Computed values

CrFe2Al [P4/mmm] by DFT-r2SCAN → D_calc 7.201 g/cm³, mean NN distance 2.412 angstrom, cell parameter a 2.775 angstrom, c lattice constant 5.711 angstrom, average Cr-site bond length (8 nearest neighbors) 2.397 angstrom